Computed values

With r2SCAN meta-GGA, we obtain for Pd4Au3Sb (I4/mmm) an absorption cross section per particle volume (C_abs/V) for a small sphere immersed in water, 400 to 700 nm of 20 μm²/μm³ and an absorption cross section per particle volume (C_abs/V) for a small sphere immersed in water, 700 to 1350 nm of 5.0 μm²/μm³. Calculations on LaRu₂B₂ (I4/mmm, no. 139) with r2SCAN meta-GGA yield an absorption cross section per particle volume (C_abs/V) for a small sphere immersed in water, 400 to 700 nm of 12 μm²/μm³ and an absorption cross section per particle volume (C_abs/V) for a small sphere immersed in water, 700 to 1350 nm of 6.3 μm²/μm³. With r2SCAN meta-GGA, we obtain for SrPd₂InSi (P4/nmm, no. 129) an absorption cross section per particle volume (C_abs/V) for a small sphere immersed in water, 400 to 700 nm of 36 μm²/μm³ and an absorption cross section per particle volume (C_abs/V) for a small sphere immersed in water, 700 to 1350 nm of 4.4 μm²/μm³. With r2SCAN meta-GGA, we obtain for MgIn2Sn6 (C2/m) an absorption cross section per particle volume (C_abs/V) for a small sphere immersed in water, 400 to 700 nm of 7.5 μm²/μm³ and an absorption cross section per particle volume (C_abs/V) for a small sphere immersed in water, 700 to 1350 nm of 3.6 μm²/μm³. Calculations on La₃Cu₄Ga₂ (C2/m, no. 12) with r2SCAN meta-GGA yield an absorption cross section per particle volume (C_abs/V) for a small sphere immersed in water, 400 to 700 nm of 22 μm²/μm³ and an absorption cross section per particle volume (C_abs/V) for a small sphere immersed in water, 700 to 1350 nm of 4.7 μm²/μm³. Calculations on ordered Fe₂NiGe₀.₅Si₀.₅ (P4̄m2, no. 115) with r2SCAN meta-GGA yield an absorption cross section per particle volume (C_abs/V) for a small sphere immersed in water, 400 to 700 nm of 16 μm²/μm³ and an absorption cross section per particle volume (C_abs/V) for a small sphere immersed in water, 700 to 1350 nm of 7.0 μm²/μm³. With r²SCAN+rVV10, we obtain for Y₃InO (Ama2, no. 40) an absorption cross section per particle volume (C_abs/V) for a small sphere immersed in water, 400 to 700 nm of 25 μm²/μm³ and an absorption cross section per particle volume (C_abs/V) for a small sphere immersed in water, 700 to 1350 nm of 6.5 μm²/μm³. Calculations on ZrPtCu (I4mm, no. 107) with r2SCAN meta-GGA yield an absorption cross section per particle volume (C_abs/V) for a small sphere immersed in water, 400 to 700 nm of 10 μm²/μm³ and an absorption cross section per particle volume (C_abs/V) for a small sphere immersed in water, 700 to 1350 nm of 4.5 μm²/μm³.